When H_i in a-In-Ga-Zn-O (In:Ga:Zn = 4:1:1) (mean over samples) is calculated with HSE06 + transition-state theory with r²SCAN prefactors (remark: a learned potential made the glass; the activation energy is too high, to judge by measurements), the common logarithm of the defect's effective diffusion coefficient in cm² s⁻¹, 100 °C, E_F = E_C, trapping at charge -1 included is -19.5, the common logarithm of the defect's effective diffusion coefficient in cm² s⁻¹, 200 °C, E_F = E_C, trapping at charge -1 included is -15.6, the common logarithm of the defect's effective diffusion coefficient in cm² s⁻¹, 300 °C, E_F = E_C, trapping at charge -1 included is -13.1 and the common logarithm of the defect's effective diffusion coefficient in cm² s⁻¹, 400 °C, E_F = E_C, trapping at charge -1 included is -11.3.

When oxygen vacancy (V_O) in amorphous indium zinc oxide with In:Zn = 1:2 (156-atom sample no. 2) is calculated with DD-PBE0 + transition-state theory with r²SCAN prefactors (remark: a learned potential made the glass; not checked against measurements; corrected for the glass's own relaxation), the common logarithm of the defect's effective diffusion coefficient in cm² s⁻¹, 300 °C, E_F = E_C, trapping at charge 0 included is -10.7 and the common logarithm of the defect's effective diffusion coefficient in cm² s⁻¹, 400 °C, E_F = E_C, trapping at charge 0 included is -9.2.

When interstitial H in amorphous In-Ga-Zn oxide (In:Ga:Zn = 1:2:1) (mean over samples) is calculated with HSE06 (relaxed in HSE06) + transition-state theory with r²SCAN prefactors (remark: a learned potential made the glass; the activation energy is too high, to judge by measurements), the common logarithm of the defect's effective diffusion coefficient in cm² s⁻¹, 100 °C, E_F = E_C, trapping at charge -1 included is -19.1, the common logarithm of the defect's effective diffusion coefficient in cm² s⁻¹, 200 °C, E_F = E_C, trapping at charge -1 included is -15.3, the common logarithm of the defect's effective diffusion coefficient in cm² s⁻¹, 300 °C, E_F = E_C, trapping at charge -1 included is -12.9 and the common logarithm of the defect's effective diffusion coefficient in cm² s⁻¹, 400 °C, E_F = E_C, trapping at charge -1 included is -11.2.

We ran HSE06 (relaxed in HSE06) + transition-state theory with r²SCAN prefactors on interstitial H in amorphous InGaZnO4 (cooled at 270 K/ps) (168-atom sample no. 4) (remark: a learned potential made the glass; the activation energy is too high, to judge by measurements; the highest saddle's energy is only estimated) and found that its common logarithm of the defect's effective diffusion coefficient in cm² s⁻¹, 100 °C, E_F = E_C, trapping at charge -1 included is -20.8, its common logarithm of the defect's effective diffusion coefficient in cm² s⁻¹, 200 °C, E_F = E_C, trapping at charge -1 included is -16.8, its common logarithm of the defect's effective diffusion coefficient in cm² s⁻¹, 300 °C, E_F = E_C, trapping at charge -1 included is -14.2 and its common logarithm of the defect's effective diffusion coefficient in cm² s⁻¹, 400 °C, E_F = E_C, trapping at charge -1 included is -12.3.

We ran HSE06 + transition-state theory with r²SCAN prefactors on H_i in a-In-Ga-Zn-O (In:Ga:Zn = 1:3:2) (168-atom sample no. 5) (remark: a learned potential made the glass; the activation energy is too high, to judge by measurements) and found that its log10(D [cm²/s]) (q = +1, T = 100 °C) is -20.7, its log10(D [cm²/s]) (q = +1, T = 200 °C) is -16.5, its log10(D [cm²/s]) (q = +1, T = 300 °C) is -13.9 and its log10(D [cm²/s]) (q = +1, T = 400 °C) is -12.0.

When oxygen vacancy (V_O) in amorphous indium gallium oxide with In:Ga = 1:1 (180-atom sample no. 3) is calculated with HISS + transition-state theory with r²SCAN prefactors (remark: a learned potential made the glass; not checked against measurements; the highest saddle's energy is only estimated; corrected for the glass's own relaxation), the log10(D [cm²/s]) (q = +2, T = 100 °C) is -24.5, the log10(D [cm²/s]) (q = +2, T = 200 °C) is -19.5, the log10(D [cm²/s]) (q = +2, T = 300 °C) is -16.3 and the log10(D [cm²/s]) (q = +2, T = 400 °C) is -14.1.

We ran HSE06 + transition-state theory with r²SCAN prefactors on V_O in amorphous In-Ga-Zn-O (In:Ga:Zn = 1:1:4 at. ratio) (156-atom sample no. 2) (remark: a learned potential made the glass; not checked against measurements; corrected for the glass's own relaxation) and found that its log10(D [cm²/s]) (q = +2, T = 100 °C) is -19.7, its log10(D [cm²/s]) (q = +2, T = 200 °C) is -15.4, its log10(D [cm²/s]) (q = +2, T = 300 °C) is -12.6 and its log10(D [cm²/s]) (q = +2, T = 400 °C) is -10.6.

We ran HISS + transition-state theory with r²SCAN prefactors on interstitial H in amorphous In-Ga-Zn oxide (In:Ga:Zn = 4:2:3) (168-atom sample no. 3) (remark: a learned potential made the glass; the activation energy is too high, to judge by measurements; corrected for the glass's own relaxation) and found that its log10(D [cm²/s]) (q = +1, T = 100 °C) is -19.9, its log10(D [cm²/s]) (q = +1, T = 200 °C) is -15.9, its log10(D [cm²/s]) (q = +1, T = 300 °C) is -13.3 and its log10(D [cm²/s]) (q = +1, T = 400 °C) is -11.4.

When V_O in amorphous In-Ga-Zn-O (In:Ga:Zn = 10:1:1 at. ratio) (177-atom sample no. 6) is calculated with HISS + transition-state theory with r²SCAN prefactors (remark: a learned potential made the glass; not checked against measurements; corrected for the glass's own relaxation), the log10(D [cm²/s]) (q = +2, T = 100 °C) is -14.3, the log10(D [cm²/s]) (q = +2, T = 200 °C) is -11.6, the log10(D [cm²/s]) (q = +2, T = 300 °C) is -9.8 and the log10(D [cm²/s]) (q = +2, T = 400 °C) is -8.6.

We ran HISS + transition-state theory with r²SCAN prefactors on interstitial H in non-crystalline In2O3 (180-atom sample no. 2) (remark: a learned potential made the glass; the activation energy is too high, to judge by measurements) and found that its log10(D [cm²/s]) (q = +1, T = 100 °C) is -18.5, its log10(D [cm²/s]) (q = +1, T = 200 °C) is -14.9, its log10(D [cm²/s]) (q = +1, T = 300 °C) is -12.6 and its log10(D [cm²/s]) (q = +1, T = 400 °C) is -11.0.

We ran HSE06 (relaxed in HSE06) + transition-state theory with r²SCAN prefactors on H_i in a-In-Ga-O (In:Ga = 1:2) (180-atom sample no. 2) (remark: a learned potential made the glass; the activation energy is too high, to judge by measurements) and found that its common logarithm of the defect's effective diffusion coefficient in cm² s⁻¹, 100 °C, E_F = E_C, trapping at charge -1 included is -18.4, its common logarithm of the defect's effective diffusion coefficient in cm² s⁻¹, 200 °C, E_F = E_C, trapping at charge -1 included is -14.8, its common logarithm of the defect's effective diffusion coefficient in cm² s⁻¹, 300 °C, E_F = E_C, trapping at charge -1 included is -12.4 and its common logarithm of the defect's effective diffusion coefficient in cm² s⁻¹, 400 °C, E_F = E_C, trapping at charge -1 included is -10.8.

When V_O in amorphous In-Ga-Zn-O (In:Ga:Zn = 1:3:6 at. ratio) (154-atom sample no. 4) is calculated with r²SCAN + transition-state theory (remark: a learned potential made the glass; not checked against measurements; corrected for the glass's own relaxation), the common logarithm of the defect's effective diffusion coefficient in cm² s⁻¹, 100 °C, E_F = E_C, trapping at charge 0 included is -15.2, the common logarithm of the defect's effective diffusion coefficient in cm² s⁻¹, 200 °C, E_F = E_C, trapping at charge 0 included is -12.2, the common logarithm of the defect's effective diffusion coefficient in cm² s⁻¹, 300 °C, E_F = E_C, trapping at charge 0 included is -10.2 and the common logarithm of the defect's effective diffusion coefficient in cm² s⁻¹, 400 °C, E_F = E_C, trapping at charge 0 included is -8.9.

When oxygen vacancy (V_O) in amorphous indium gallium oxide with In:Ga = 3:1 (180-atom sample no. 2) is calculated with DD-PBE0 + transition-state theory with r²SCAN prefactors (remark: a learned potential made the glass; not checked against measurements), the log10(D [cm²/s]) (q = +2, T = 100 °C) is -24.1, the log10(D [cm²/s]) (q = +2, T = 200 °C) is -19.1, the log10(D [cm²/s]) (q = +2, T = 300 °C) is -15.9 and the log10(D [cm²/s]) (q = +2, T = 400 °C) is -13.6.

We ran HSE06 + transition-state theory with r²SCAN prefactors on V_O in amorphous In-Ga-Zn-O (In:Ga:Zn = 5:1:3 at. ratio) (mean over samples) (remark: a learned potential made the glass; not checked against measurements) and found that its common logarithm of the defect's effective diffusion coefficient in cm² s⁻¹, 100 °C, E_F = E_C, trapping at charge 0 included is -20.2, its common logarithm of the defect's effective diffusion coefficient in cm² s⁻¹, 200 °C, E_F = E_C, trapping at charge 0 included is -16.2, its common logarithm of the defect's effective diffusion coefficient in cm² s⁻¹, 300 °C, E_F = E_C, trapping at charge 0 included is -13.6 and its common logarithm of the defect's effective diffusion coefficient in cm² s⁻¹, 400 °C, E_F = E_C, trapping at charge 0 included is -11.8.

When oxygen vacancy (V_O) in amorphous indium zinc oxide with In:Zn = 2:1 (168-atom sample no. 7) is calculated with DD-PBE0 + transition-state theory with r²SCAN prefactors (remark: a learned potential made the glass; not checked against measurements; corrected for the glass's own relaxation), the log10(D [cm²/s]) (q = +2, T = 100 °C) is -17.8, the log10(D [cm²/s]) (q = +2, T = 200 °C) is -14.5, the log10(D [cm²/s]) (q = +2, T = 300 °C) is -12.3 and the log10(D [cm²/s]) (q = +2, T = 400 °C) is -10.7.

We ran HISS + transition-state theory with r²SCAN prefactors on oxygen vacancy (V_O) in amorphous gallium zinc oxide with Ga:Zn = 2:1 (mean over samples) (remark: a learned potential made the glass; not checked against measurements) and found that its common logarithm of the defect's effective diffusion coefficient in cm² s⁻¹, 100 °C, E_F = E_C, trapping at charge 0 included is -41.0, its common logarithm of the defect's effective diffusion coefficient in cm² s⁻¹, 200 °C, E_F = E_C, trapping at charge 0 included is -32.5, its common logarithm of the defect's effective diffusion coefficient in cm² s⁻¹, 300 °C, E_F = E_C, trapping at charge 0 included is -27.0 and its common logarithm of the defect's effective diffusion coefficient in cm² s⁻¹, 400 °C, E_F = E_C, trapping at charge 0 included is -23.1.